At the rev-vdW-DF2//PBE0-D3(BJ) level, the gas-phase reaction CHCNH2 → CHCNH + H shows a reaction enthalpy at 298 K of 342.1 kJ mol⁻¹.
At the binary-encounter-Bethe (BEB) theory on Hartree-Fock orbitals with an ωB97M-V threshold level, gaseous Fe(CO)(NO) (name: carbonyl(nitrosyl)iron) (remark: not checked against measurements; its ionization threshold is unsure; Hartree-Fock's electronic state may differ from DFT's; spin-contaminated) shows an electron-impact total ionization cross section (TICS) at 8 eV of 0.0433 Å², an electron-impact total ionization cross section (TICS) at 10 eV of 0.245 Å², an electron-impact total ionization cross section (TICS) at 12 eV of 0.518 Å², an electron-impact total ionization cross section (TICS) at 15 eV of 1.03 Å², an electron-impact total ionization cross section (TICS) at 20 eV of 2.28 Å² and an electron-impact total ionization cross section (TICS) at 30 eV of 4.73 Å².
At the ωB97X-D3(BJ) level, gaseous Ni(EtCp)F⁻ (doublet, anion of: (ethylcyclopentadienyl)fluoronickel) shows a shortest central atom–ligand distance d(Ni–C) of 2.050 Å, a largest Ni–C separation between centre and ligand of 2.664 Å, a Ni–F separation of 1.845 Å and a EtCp-Ni-F angle of 156 degrees.
According to rev-vdW-DF2//r²SCAN+rVV10, butylphosphonic acid adsorbed on TiN(111) terminated by a full O overlayer where the next N plane would sit, with one H per three O (supercell area of 0.93 nm²) (remark: not checked against measurements) has a molecular adsorption energy, E(surface + molecule) − E(surface) − E(molecule) of -1.50 eV.